Relaxed structures from a DFT study of Al substituting for Ta at the (10-11) twin boundary in WC-type TaN

They can include metastable forms and reference structures, such as a clean host or a free molecule. Learned potentials proposed many of the starting structures, and made any amorphous part.

A periodic cell (AlN64Ta63), relaxed in r2SCAN:
128
Lattice="11.746 0 0 -5.873 10.1724 0 0 0 11.539" pbc="T T T"
Ta 2.913 0 0
Ta 5.872 0.002 0
Ta 8.831 0 0
Al 11.745 -0.001 0
Ta -1.458 2.525 0
Ta 1.456 2.525 0.001
Ta 4.397 2.54 0
Ta 7.347 2.54 0
Ta -0.001 5.078 0
Ta 2.936 5.086 0
Ta 5.872 5.095 0
Ta 8.807 5.086 0
Ta -4.417 7.649 0
Ta -1.477 7.634 0
Ta 1.474 7.634 0
Ta 4.414 7.649 0.001
N 4.405 0.849 1.442
N 7.339 0.849 1.442
N -0.001 3.386 1.442
N 2.936 3.392 1.442
N 5.872 3.392 1.44
N 8.807 3.392 1.442
N -1.47 5.935 1.442
N 1.467 5.935 1.442
N 4.404 5.934 1.442
N 7.34 5.934 1.442
N -2.942 8.48 1.442
N -0.001 8.478 1.442
N 2.94 8.48 1.441
N 1.461 0.845 1.474
N 10.283 0.845 1.474
N 5.872 8.485 1.474
Ta -0.001 0.001 2.872
Ta 2.931 0.006 2.881
Ta 5.872 0.002 2.885
Ta 8.813 0.006 2.882
Ta 1.469 2.537 2.881
Ta 4.404 2.544 2.885
Ta 7.339 2.544 2.885
Ta 10.274 2.537 2.882
Ta -0.001 5.086 2.885
Ta 2.936 5.086 2.885
Ta 5.872 5.086 2.885
Ta 8.807 5.086 2.885
Ta -1.471 7.631 2.885
Ta 1.468 7.631 2.885
Ta 4.411 7.631 2.881
Ta 7.333 7.631 2.882
N 1.467 0.848 4.329
N 4.404 0.848 4.329
N 7.34 0.848 4.329
N 10.276 0.849 4.329
N -0.001 3.391 4.33
N 2.935 3.392 4.329
N 5.872 3.391 4.328
N 8.808 3.392 4.329
N -1.47 5.934 4.327
N 1.467 5.934 4.327
N 4.403 5.934 4.329
N 7.34 5.934 4.329
N -2.938 8.478 4.33
N -0.001 8.478 4.327
N 2.935 8.478 4.33
N 5.872 8.477 4.329
Ta -0.001 0.001 5.77
Ta 2.935 0 5.77
Ta 5.872 0.001 5.77
Ta 8.808 0 5.77
Ta -1.469 2.544 5.77
Ta 1.467 2.544 5.77
Ta 4.403 2.544 5.77
Ta 7.34 2.544 5.77
Ta -0.001 5.086 5.77
Ta 2.936 5.086 5.77
Ta 5.872 5.087 5.77
Ta 8.808 5.086 5.77
Ta -4.406 7.63 5.77
Ta -1.47 7.63 5.77
Ta 1.468 7.63 5.77
Ta 4.403 7.63 5.77
N 1.468 0.849 7.21
N 4.404 0.848 7.211
N 7.34 0.848 7.211
N 10.276 0.848 7.21
N -0.001 3.391 7.21
N 2.935 3.392 7.211
N 5.872 3.391 7.211
N 8.808 3.392 7.211
N -1.47 5.934 7.213
N 1.467 5.934 7.213
N 4.403 5.934 7.211
N 7.34 5.934 7.211
N -2.938 8.478 7.209
N -0.001 8.478 7.213
N 2.935 8.478 7.21
N 5.872 8.477 7.211
Ta -0.001 0.001 8.668
Ta 2.931 0.006 8.658
Ta 5.872 0.002 8.655
Ta 8.813 0.006 8.658
Ta 1.47 2.537 8.658
Ta 4.404 2.544 8.655
Ta 7.339 2.544 8.655
Ta 10.274 2.537 8.658
Ta -0.001 5.086 8.655
Ta 2.936 5.086 8.655
Ta 5.872 5.086 8.655
Ta 8.807 5.086 8.655
Ta -1.471 7.631 8.655
Ta 1.468 7.631 8.655
Ta 4.411 7.631 8.658
Ta 7.333 7.631 8.658
N 1.461 0.845 10.065
N 4.404 0.849 10.098
N 7.339 0.849 10.098
N 10.282 0.845 10.065
N -0.001 3.386 10.098
N 2.936 3.392 10.098
N 5.872 3.392 10.1
N 8.807 3.392 10.098
N -1.47 5.935 10.098
N 1.467 5.935 10.098
N 4.403 5.934 10.098
N 7.34 5.934 10.098
N -2.942 8.48 10.098
N -0.001 8.478 10.098
N 2.94 8.48 10.098
N 5.872 8.485 10.066

A periodic cell (AlN128Ta127), relaxed in r2SCAN with the first 32 atoms held:
256
Lattice="5.873 7.6913 0 -5.873 7.6913 0 0 0 31.0727" pbc="T T T"
Ta -2.202 4.762 1.117
Ta 0.734 4.762 1.117
Ta -3.671 8.607 1.117
Ta -0.734 8.608 1.117
Ta 2.202 8.608 1.117
Ta 5.139 8.608 1.117
Ta -2.202 12.453 1.117
Ta 0.734 12.453 1.117
N -0.734 3.055 1.439
N 2.202 3.055 1.439
N -5.139 6.901 1.439
N -2.202 6.9 1.439
N 0.734 6.9 1.439
N 3.671 6.901 1.439
N -0.734 10.746 1.439
N 2.202 10.746 1.439
Ta -0.734 2.701 30.056
Ta -2.202 6.546 30.056
Ta 0.734 6.546 30.056
Ta 3.671 6.547 30.056
Ta -3.671 10.392 30.056
Ta -0.734 10.392 30.056
Ta 2.202 10.392 30.056
Ta 0.734 14.238 30.056
N -2.202 4.237 30.194
N 0.734 4.237 30.194
N -3.671 8.083 30.194
N -0.734 8.083 30.194
N 2.202 8.083 30.194
N 5.139 8.083 30.194
N -2.202 11.928 30.194
N 0.734 11.928 30.194
Ta 0.734 2.589 3.021
Ta -3.671 6.435 3.02
Ta -0.734 6.435 3.021
Ta 2.203 6.435 3.02
Ta -2.203 10.28 3.02
Ta 0.734 10.28 3.021
Ta 3.671 10.28 3.02
Ta -0.734 14.126 3.02
N -2.202 4.792 3.371
N 0.734 4.792 3.371
N -3.671 8.637 3.371
N -0.734 8.637 3.371
N 2.202 8.637 3.371
N 5.139 8.637 3.37
N -2.202 12.483 3.37
N 0.734 12.483 3.371
Ta -0.734 4.273 4.947
Ta 2.203 4.273 4.947
Ta -5.139 8.119 4.947
Ta -2.202 8.118 4.947
Ta 0.734 8.118 4.947
Ta 3.671 8.119 4.947
Ta -0.734 11.964 4.947
Ta 2.203 11.964 4.947
N 0.734 2.631 5.264
N -3.67 6.477 5.264
N -0.734 6.477 5.264
N 2.203 6.477 5.264
N -2.202 10.322 5.264
N 0.734 10.322 5.264
N 3.671 10.323 5.264
N -0.734 14.168 5.263
Ta -0.734 2.109 6.856
Ta -2.202 5.953 6.857
Ta 0.734 5.953 6.857
Ta 3.671 5.954 6.856
Ta -3.671 9.8 6.856
Ta -0.734 9.799 6.856
Ta 2.203 9.8 6.856
Ta 0.735 13.646 6.856
N -0.734 4.311 7.177
N 2.202 4.311 7.176
N -5.139 8.157 7.176
N -2.202 8.156 7.176
N 0.735 8.156 7.176
N 3.671 8.157 7.176
N -0.734 12.002 7.175
N 2.203 12.002 7.176
Ta -2.201 3.787 8.769
Ta 0.734 3.788 8.769
Ta -3.671 7.634 8.767
Ta -0.734 7.631 8.767
Ta 2.204 7.634 8.767
Ta 5.139 7.635 8.767
Ta -2.202 11.479 8.765
Ta 0.735 11.479 8.765
N -0.734 2.147 9.088
N -2.2 5.989 9.088
N 0.734 5.989 9.087
N 3.671 5.992 9.085
N -3.672 9.837 9.086
N -0.734 9.836 9.084
N 2.205 9.837 9.086
N 0.735 13.683 9.085
Ta 0.732 1.624 10.682
Ta -3.67 5.466 10.677
Ta -0.733 5.458 10.684
Ta 2.203 5.466 10.677
Ta -2.202 9.31 10.673
Ta 0.735 9.31 10.673
Ta 3.675 9.315 10.682
Ta -0.733 13.159 10.675
N -2.196 3.824 11.006
N 0.729 3.824 11.006
N -3.671 7.674 10.994
N -0.733 7.669 10.994
N 2.205 7.674 10.994
N 5.14 7.677 10.996
N -2.203 11.519 10.992
N 0.737 11.519 10.992
Ta -0.733 3.3 12.637
Ta 2.2 3.306 12.584
Ta -2.203 7.149 12.585
Ta 0.737 7.149 12.585
Ta -5.144 7.161 12.588
Ta 3.677 7.161 12.589
Ta -0.733 11.002 12.579
Ta 2.207 10.998 12.584
N 0.733 1.661 12.935
N -3.67 5.502 12.922
N -0.733 5.494 12.941
N 2.204 5.502 12.922
N -2.198 9.347 12.912
N 0.732 9.346 12.912
N 3.674 9.352 12.935
N -0.733 13.195 12.919
Ta -2.198 4.954 14.542
Ta 0.732 4.954 14.542
Ta 3.668 4.961 14.526
Ta -3.659 8.801 14.515
Ta -0.733 8.813 14.522
Ta 2.193 8.801 14.515
Ta 0.739 12.652 14.526
Ta -0.733 1.12 14.608
N 2.202 3.407 14.658
N -5.139 7.256 14.659
N -2.193 7.263 14.658
N 0.726 7.263 14.658
N 3.673 7.256 14.659
N -0.733 11.117 14.654
N 2.205 11.098 14.658
N -0.733 3.411 14.795
Ta 2.219 2.945 16.649
Ta -5.151 6.789 16.647
Ta 3.686 6.789 16.647
Ta 2.189 10.636 16.649
Al -0.733 3.166 16.745
Ta -2.199 6.792 16.654
Ta 0.734 6.792 16.653
Ta -0.733 10.635 16.654
N 5.14 8.404 16.893
N -3.666 8.504 16.949
N 2.201 8.504 16.949
N -2.193 4.665 16.974
N 0.727 4.664 16.974
N -0.733 8.495 16.973
N -2.195 12.337 16.96
N 0.73 12.338 16.96
Ta 0.719 1.296 18.502
Ta -3.667 5.119 18.541
Ta 2.202 5.119 18.541
Ta -2.206 8.965 18.548
Ta 0.741 8.965 18.548
Ta 3.689 8.988 18.502
Ta -0.733 12.805 18.55
Ta -0.733 5.138 18.558
N 2.198 2.916 18.892
N -0.733 2.961 18.868
N -5.14 6.764 18.89
N -2.208 6.771 18.899
N 0.743 6.771 18.899
N 3.674 6.764 18.89
N -0.733 10.606 18.9
N 2.209 10.607 18.892
Ta -2.196 3.431 20.459
Ta 0.731 3.431 20.459
Ta -3.678 7.282 20.462
Ta -0.733 7.28 20.473
Ta 2.212 7.282 20.462
Ta 5.14 7.286 20.453
Ta -2.202 11.122 20.469
Ta 0.736 11.122 20.469
N 0.732 1.232 20.77
N -3.67 5.075 20.785
N -0.733 5.078 20.791
N 2.204 5.075 20.785
N -2.204 8.919 20.787
N 0.738 8.919 20.787
N 3.676 8.923 20.77
N -0.733 12.764 20.786
Ta -0.733 1.745 22.37
Ta -2.204 5.59 22.375
Ta 0.737 5.59 22.375
Ta 3.673 5.591 22.373
Ta -3.672 9.436 22.373
Ta -0.733 9.435 22.378
Ta 2.206 9.436 22.373
Ta 0.734 13.282 22.373
N -2.201 3.387 22.694
N 0.735 3.387 22.694
N -3.672 7.232 22.694
N -0.733 7.232 22.698
N 2.206 7.232 22.694
N 5.14 7.234 22.692
N -2.202 11.077 22.698
N 0.736 11.077 22.698
Ta -0.733 3.901 24.285
Ta 2.203 3.901 24.286
Ta -5.139 7.748 24.285
Ta -2.203 7.747 24.287
Ta 0.736 7.747 24.287
Ta 3.672 7.748 24.285
Ta -0.733 11.593 24.287
Ta 2.203 11.592 24.286
N -0.733 1.697 24.605
N -2.202 5.542 24.606
N 0.735 5.543 24.606
N 3.672 5.543 24.606
N -3.671 9.388 24.606
N -0.734 9.388 24.607
N 2.204 9.388 24.606
N 0.734 13.234 24.606
Ta 0.735 2.214 26.197
Ta -3.67 6.06 26.197
Ta -0.734 6.06 26.197
Ta 2.203 6.06 26.197
Ta -2.202 9.906 26.197
Ta 0.735 9.906 26.197
Ta 3.671 9.906 26.197
Ta -0.734 13.752 26.197
N -0.734 3.851 26.517
N 2.203 3.851 26.518
N -5.139 7.697 26.517
N -2.202 7.697 26.518
N 0.735 7.697 26.518
N 3.671 7.697 26.517
N -0.734 11.543 26.518
N 2.203 11.543 26.518
Ta -2.202 4.362 28.112
Ta 0.735 4.362 28.112
Ta -3.671 8.208 28.112
Ta -0.734 8.208 28.112
Ta 2.203 8.208 28.112
Ta 5.139 8.208 28.112
Ta -2.202 12.053 28.112
Ta 0.734 12.053 28.112
N 0.734 2.164 28.446
N -3.67 6.01 28.446
N -0.734 6.01 28.446
N 2.203 6.01 28.446
N -2.202 9.855 28.446
N 0.734 9.855 28.446
N 3.671 9.855 28.446
N -0.734 13.701 28.446

A periodic cell (AlN128Ta127), relaxed in r2SCAN with the first 32 atoms held:
256
Lattice="5.873 7.6913 0 -5.873 7.6913 0 0 0 31.0727" pbc="T T T"
Ta -2.202 4.762 1.117
Ta 0.734 4.762 1.117
Ta -3.671 8.607 1.117
Ta -0.734 8.608 1.117
Ta 2.202 8.608 1.117
Ta 5.139 8.608 1.117
Ta -2.202 12.453 1.117
Ta 0.734 12.453 1.117
N -0.734 3.055 1.439
N 2.202 3.055 1.439
N -5.139 6.901 1.439
N -2.202 6.9 1.439
N 0.734 6.9 1.439
N 3.671 6.901 1.439
N -0.734 10.746 1.439
N 2.202 10.746 1.439
Ta -0.734 2.701 30.056
Ta -2.202 6.546 30.056
Ta 0.734 6.546 30.056
Ta 3.671 6.547 30.056
Ta -3.671 10.392 30.056
Ta -0.734 10.392 30.056
Ta 2.202 10.392 30.056
Ta 0.734 14.238 30.056
N -2.202 4.237 30.194
N 0.734 4.237 30.194
N -3.671 8.083 30.194
N -0.734 8.083 30.194
N 2.202 8.083 30.194
N 5.139 8.083 30.194
N -2.202 11.928 30.194
N 0.734 11.928 30.194
Ta 0.734 2.592 3.019
Ta -3.671 6.438 3.018
Ta -0.734 6.438 3.018
Ta 2.202 6.438 3.018
Ta -2.203 10.284 3.018
Ta 0.734 10.284 3.019
Ta 3.671 10.284 3.019
Ta -0.734 14.129 3.018
N -2.202 4.795 3.368
N 0.734 4.795 3.368
N -3.671 8.641 3.368
N -0.734 8.641 3.368
N 2.202 8.641 3.368
N 5.139 8.641 3.368
N -2.202 12.487 3.368
N 0.734 12.487 3.368
Ta -0.734 4.28 4.943
Ta 2.203 4.28 4.943
Ta -5.139 8.125 4.943
Ta -2.202 8.125 4.943
Ta 0.734 8.125 4.943
Ta 3.671 8.125 4.943
Ta -0.734 11.971 4.943
Ta 2.203 11.971 4.943
N 0.734 2.639 5.26
N -3.67 6.484 5.26
N -0.734 6.484 5.26
N 2.203 6.484 5.26
N -2.202 10.33 5.26
N 0.734 10.33 5.26
N 3.671 10.33 5.26
N -0.734 14.175 5.26
Ta -0.734 2.119 6.85
Ta -2.202 5.964 6.85
Ta 0.735 5.964 6.851
Ta 3.671 5.964 6.851
Ta -3.67 9.81 6.851
Ta -0.734 9.81 6.85
Ta 2.203 9.81 6.85
Ta 0.734 13.655 6.85
N -0.733 4.321 7.17
N 2.203 4.321 7.171
N -5.139 8.167 7.17
N -2.202 8.167 7.17
N 0.735 8.167 7.17
N 3.671 8.167 7.17
N -0.734 12.013 7.171
N 2.203 12.012 7.17
Ta -2.202 3.801 8.76
Ta 0.735 3.801 8.761
Ta -3.67 7.647 8.759
Ta -0.734 7.648 8.76
Ta 2.203 7.647 8.76
Ta 5.139 7.648 8.76
Ta -2.202 11.493 8.761
Ta 0.734 11.492 8.76
N -0.733 2.16 9.078
N -2.201 6.005 9.078
N 0.736 6.005 9.08
N 3.67 6.005 9.08
N -3.67 9.852 9.078
N -0.734 9.851 9.078
N 2.203 9.851 9.078
N 0.734 13.696 9.078
Ta 0.734 1.639 10.673
Ta -3.67 5.482 10.667
Ta -0.733 5.484 10.671
Ta 2.203 5.481 10.673
Ta -2.201 9.33 10.673
Ta 0.735 9.329 10.667
Ta 3.671 9.329 10.667
Ta -0.734 13.175 10.671
N -2.201 3.844 10.99
N 0.733 3.844 10.989
N -3.67 7.684 10.982
N -0.73 7.691 10.984
N 2.203 7.691 10.989
N 5.136 7.69 10.984
N -2.2 11.536 10.989
N 0.734 11.535 10.99
Ta -0.728 3.322 12.578
Ta 2.203 3.329 12.587
Ta -5.131 7.171 12.571
Ta -2.209 7.172 12.571
Ta 0.733 7.178 12.58
Ta 3.673 7.178 12.58
Ta -0.739 11.013 12.578
Ta 2.203 11.022 12.58
N 0.738 1.692 12.9
N -3.67 5.526 12.911
N -0.73 5.526 12.915
N 2.203 5.539 12.918
N -2.205 9.383 12.9
N 0.732 9.373 12.918
N 3.674 9.372 12.918
N -0.737 13.218 12.915
Al -3.67 8.687 14.392
Ta -0.713 1.141 14.524
Ta -2.2 4.997 14.521
Ta 0.736 4.992 14.528
Ta 3.67 4.992 14.528
Ta -0.753 8.832 14.524
Ta 2.203 8.838 14.522
Ta 0.733 12.688 14.521
N 2.203 3.493 14.645
N -0.738 3.441 14.658
N -5.12 7.301 14.67
N -2.22 7.301 14.67
N 0.727 7.309 14.657
N 3.68 7.309 14.657
N -0.729 11.132 14.657
N 2.203 11.147 14.658
Ta -3.67 10.575 16.582
Ta -0.745 2.943 16.655
Ta -5.134 6.796 16.653
Ta -2.205 6.796 16.653
Ta 0.743 6.781 16.652
Ta 3.665 6.781 16.652
Ta -0.72 10.635 16.655
Ta 2.204 10.629 16.652
N 0.737 4.625 16.96
N -2.207 4.655 16.967
N -3.669 8.458 17.046
N -0.727 8.489 16.966
N 2.204 8.491 16.971
N 5.134 8.489 16.966
N -2.202 12.317 16.96
N 0.742 12.346 16.967
Ta -0.732 5.105 18.549
Ta 2.204 5.089 18.537
Ta -0.733 12.796 18.549
Ta 0.74 1.26 18.555
Ta -3.669 5.108 18.552
Ta 0.737 8.947 18.552
Ta 3.671 8.947 18.552
Ta -2.205 8.951 18.555
N -0.737 2.905 18.9
N 2.204 2.895 18.895
N -5.139 6.746 18.907
N -2.199 6.746 18.907
N 0.736 6.741 18.899
N 3.671 6.741 18.899
N -0.729 10.596 18.9
N 2.204 10.593 18.901
Ta -2.202 3.415 20.475
Ta 0.735 3.414 20.473
Ta -3.67 7.26 20.48
Ta -0.732 7.259 20.476
Ta 2.203 7.256 20.474
Ta 5.139 7.259 20.476
Ta -2.202 11.105 20.473
Ta 0.735 11.106 20.475
N 0.735 1.211 20.796
N -3.67 5.055 20.795
N -0.733 5.055 20.792
N 2.203 5.053 20.787
N -2.201 8.902 20.796
N 0.736 8.9 20.793
N 3.671 8.9 20.793
N -0.734 12.746 20.792
Ta -0.733 1.729 22.383
Ta -2.201 5.574 22.384
Ta 0.735 5.573 22.382
Ta 3.671 5.573 22.382
Ta -3.67 9.42 22.384
Ta -0.733 9.42 22.383
Ta 2.203 9.419 22.382
Ta 0.735 13.265 22.384
N -2.202 3.37 22.703
N 0.735 3.371 22.703
N -3.67 7.216 22.705
N -0.733 7.216 22.704
N 2.203 7.215 22.702
N 5.139 7.216 22.704
N -2.202 11.062 22.703
N 0.735 11.062 22.703
Ta -0.733 3.889 24.292
Ta 2.203 3.889 24.292
Ta -5.138 7.735 24.293
Ta -2.202 7.735 24.293
Ta 0.735 7.734 24.292
Ta 3.671 7.734 24.292
Ta -0.734 11.581 24.292
Ta 2.203 11.58 24.292
N -0.734 1.685 24.612
N -2.202 5.531 24.612
N 0.735 5.53 24.612
N 3.671 5.53 24.612
N -3.67 9.376 24.612
N -0.734 9.376 24.612
N 2.203 9.376 24.612
N 0.735 13.222 24.612
Ta 0.734 2.206 26.201
Ta -3.67 6.052 26.202
Ta -0.734 6.052 26.201
Ta 2.203 6.052 26.201
Ta -2.202 9.898 26.202
Ta 0.734 9.897 26.201
Ta 3.671 9.897 26.201
Ta -0.734 13.743 26.201
N -0.734 3.844 26.521
N 2.203 3.844 26.521
N -5.139 7.689 26.522
N -2.202 7.689 26.522
N 0.734 7.689 26.521
N 3.671 7.689 26.521
N -0.734 11.535 26.521
N 2.203 11.535 26.521
Ta -2.202 4.358 28.114
Ta 0.734 4.358 28.114
Ta -3.67 8.204 28.114
Ta -0.734 8.203 28.114
Ta 2.203 8.204 28.114
Ta 5.139 8.204 28.114
Ta -2.202 12.049 28.114
Ta 0.734 12.049 28.114
N 0.734 2.161 28.448
N -3.67 6.006 28.448
N -0.734 6.006 28.448
N 2.203 6.006 28.448
N -2.202 9.852 28.448
N 0.734 9.852 28.448
N 3.671 9.852 28.448
N -0.734 13.698 28.448

A periodic cell (AlN128Ta127), relaxed in r2SCAN with the first 32 atoms held:
256
Lattice="5.873 7.6913 0 -5.873 7.6913 0 0 0 31.0727" pbc="T T T"
Ta -2.202 4.762 1.117
Ta 0.734 4.762 1.117
Ta -3.671 8.607 1.117
Ta -0.734 8.608 1.117
Ta 2.202 8.608 1.117
Ta 5.139 8.608 1.117
Ta -2.202 12.453 1.117
Ta 0.734 12.453 1.117
N -0.734 3.055 1.439
N 2.202 3.055 1.439
N -5.139 6.901 1.439
N -2.202 6.9 1.439
N 0.734 6.9 1.439
N 3.671 6.901 1.439
N -0.734 10.746 1.439
N 2.202 10.746 1.439
Ta -0.734 2.701 30.056
Ta -2.202 6.546 30.056
Ta 0.734 6.546 30.056
Ta 3.671 6.547 30.056
Ta -3.671 10.392 30.056
Ta -0.734 10.392 30.056
Ta 2.202 10.392 30.056
Ta 0.734 14.238 30.056
N -2.202 4.237 30.194
N 0.734 4.237 30.194
N -3.671 8.083 30.194
N -0.734 8.083 30.194
N 2.202 8.083 30.194
N 5.139 8.083 30.194
N -2.202 11.928 30.194
N 0.734 11.928 30.194
Ta 0.734 2.593 3.02
Ta -3.671 6.439 3.02
Ta -0.734 6.438 3.02
Ta 2.203 6.439 3.02
Ta -2.203 10.284 3.02
Ta 0.734 10.284 3.02
Ta 3.671 10.284 3.02
Ta -0.734 14.13 3.02
N -2.202 4.796 3.369
N 0.734 4.796 3.369
N -3.671 8.642 3.369
N -0.734 8.642 3.369
N 2.203 8.642 3.369
N 5.139 8.642 3.368
N -2.202 12.488 3.368
N 0.734 12.487 3.368
Ta -0.734 4.281 4.946
Ta 2.203 4.281 4.945
Ta -5.139 8.128 4.946
Ta -2.202 8.126 4.946
Ta 0.734 8.126 4.946
Ta 3.671 8.127 4.946
Ta -0.734 11.972 4.945
Ta 2.203 11.973 4.945
N 0.734 2.64 5.261
N -3.67 6.486 5.261
N -0.734 6.485 5.261
N 2.203 6.486 5.261
N -2.202 10.331 5.26
N 0.734 10.331 5.26
N 3.671 10.332 5.261
N -0.734 14.178 5.26
Ta -0.734 2.123 6.855
Ta -2.202 5.965 6.855
Ta 0.735 5.965 6.855
Ta 3.671 5.967 6.853
Ta -3.671 9.812 6.854
Ta -0.734 9.81 6.853
Ta 2.203 9.812 6.854
Ta 0.735 13.658 6.853
N -0.734 4.325 7.171
N 2.203 4.324 7.17
N -5.138 8.171 7.172
N -2.201 8.168 7.173
N 0.734 8.168 7.173
N 3.671 8.171 7.172
N -0.734 12.015 7.169
N 2.203 12.015 7.17
Ta -2.203 3.805 8.771
Ta 0.737 3.805 8.771
Ta -0.733 7.644 8.766
Ta -3.672 7.652 8.766
Ta 2.205 7.652 8.766
Ta 5.14 7.654 8.765
Ta -2.201 11.494 8.759
Ta 0.735 11.494 8.759
N -0.733 2.164 9.084
N -2.201 6.006 9.082
N 0.735 6.006 9.082
N 3.673 6.009 9.078
N -0.733 9.849 9.078
N -3.669 9.853 9.079
N 2.202 9.853 9.079
N 0.734 13.7 9.078
Ta 0.721 1.65 10.681
Ta -3.667 5.479 10.665
Ta -0.733 5.466 10.687
Ta 2.201 5.479 10.665
Ta -2.207 9.329 10.668
Ta 0.741 9.329 10.668
Ta 3.686 9.341 10.682
Ta -0.733 13.176 10.666
N -2.199 3.867 10.984
N 0.733 3.867 10.983
N -3.668 7.693 10.985
N -0.733 7.691 10.987
N 2.202 7.693 10.985
N 5.14 7.695 10.988
N -2.201 11.536 10.986
N 0.735 11.536 10.986
Al -0.733 3.257 12.579
Ta 2.194 3.329 12.574
Ta -5.136 7.181 12.576
Ta -2.196 7.17 12.573
Ta 0.73 7.17 12.573
Ta 3.67 7.181 12.576
Ta -0.733 11.02 12.573
Ta 2.214 11.021 12.574
N 0.738 1.66 12.938
N -3.668 5.523 12.909
N 2.203 5.523 12.909
N -0.733 5.55 12.889
N -2.2 9.373 12.911
N 0.735 9.373 12.911
N 3.67 9.351 12.938
N -0.733 13.215 12.913
Ta -0.733 1.14 14.505
Ta -2.187 4.979 14.496
Ta 0.722 4.979 14.496
Ta 3.664 4.984 14.51
Ta -3.669 8.829 14.512
Ta -0.733 8.833 14.518
Ta 2.204 8.829 14.512
Ta 0.744 12.675 14.51
N -0.733 3.412 14.573
N 2.205 3.442 14.648
N 2.203 11.133 14.648
N -5.13 7.29 14.653
N -2.199 7.3 14.651
N 0.734 7.3 14.651
N 3.665 7.29 14.653
N -0.733 11.142 14.651
Ta -0.733 2.942 16.608
Ta 2.205 2.936 16.642
Ta -5.138 6.781 16.644
Ta -2.204 6.767 16.634
Ta 0.739 6.767 16.633
Ta 3.673 6.78 16.644
Ta -0.733 10.624 16.645
Ta 2.202 10.627 16.641
N -2.2 4.629 16.968
N 0.735 4.629 16.968
N -3.668 8.485 16.964
N -0.733 8.484 16.966
N 2.203 8.485 16.965
N 5.141 8.493 16.957
N -2.2 12.332 16.967
N 0.735 12.332 16.967
Ta 0.734 1.26 18.54
Ta -3.668 5.1 18.545
Ta -0.733 5.096 18.542
Ta 2.203 5.1 18.545
Ta -2.2 8.944 18.543
Ta 0.735 8.944 18.543
Ta 3.674 8.951 18.54
Ta -0.733 12.793 18.547
N -0.733 2.899 18.895
N 2.204 2.897 18.896
N -5.138 6.746 18.896
N -2.201 6.741 18.895
N 0.736 6.741 18.895
N 3.673 6.746 18.896
N -0.733 10.588 18.896
N 2.204 10.589 18.897
Ta -2.201 3.411 20.47
Ta 0.735 3.411 20.47
Ta -3.67 7.258 20.469
Ta -0.733 7.257 20.469
Ta 2.204 7.258 20.469
Ta 5.14 7.26 20.469
Ta -2.201 11.103 20.47
Ta 0.735 11.103 20.47
N 0.735 1.208 20.787
N -3.669 5.054 20.788
N -0.733 5.052 20.787
N 2.203 5.054 20.788
N -2.201 8.898 20.787
N 0.735 8.898 20.787
N 3.672 8.899 20.787
N -0.733 12.745 20.788
Ta -0.733 1.726 22.379
Ta -2.201 5.572 22.378
Ta 0.735 5.572 22.378
Ta 3.672 5.572 22.378
Ta -3.67 9.418 22.378
Ta -0.733 9.417 22.378
Ta 2.203 9.418 22.378
Ta 0.735 13.264 22.378
N -2.202 3.369 22.7
N 0.735 3.369 22.7
N -3.67 7.215 22.699
N -0.733 7.214 22.699
N 2.203 7.215 22.699
N 5.14 7.215 22.7
N -2.201 11.06 22.699
N 0.735 11.06 22.699
Ta -0.733 3.888 24.289
Ta 2.203 3.888 24.289
Ta -5.138 7.733 24.289
Ta -2.202 7.733 24.289
Ta 0.735 7.733 24.289
Ta 3.671 7.733 24.289
Ta -0.733 11.579 24.289
Ta 2.203 11.579 24.289
N -0.734 1.684 24.609
N -2.202 5.529 24.609
N 0.735 5.529 24.609
N 3.671 5.529 24.609
N -3.67 9.375 24.609
N -0.734 9.375 24.609
N 2.203 9.375 24.609
N 0.735 13.221 24.609
Ta 0.735 2.205 26.199
Ta -3.67 6.051 26.199
Ta -0.734 6.051 26.199
Ta 2.203 6.051 26.199
Ta -2.202 9.896 26.199
Ta 0.734 9.896 26.199
Ta 3.671 9.896 26.199
Ta -0.734 13.742 26.199
N -0.734 3.843 26.52
N 2.203 3.843 26.52
N -5.139 7.688 26.52
N -2.202 7.688 26.52
N 0.734 7.688 26.519
N 3.671 7.688 26.52
N -0.734 11.534 26.52
N 2.203 11.534 26.52
Ta -2.202 4.357 28.113
Ta 0.734 4.357 28.113
Ta -3.67 8.203 28.113
Ta -0.734 8.203 28.113
Ta 2.203 8.203 28.113
Ta 5.139 8.203 28.113
Ta -2.202 12.049 28.113
Ta 0.734 12.048 28.113
N 0.734 2.16 28.447
N -3.67 6.006 28.448
N -0.734 6.006 28.448
N 2.203 6.006 28.448
N -2.202 9.852 28.448
N 0.734 9.852 28.447
N 3.671 9.852 28.448
N -0.734 13.697 28.448
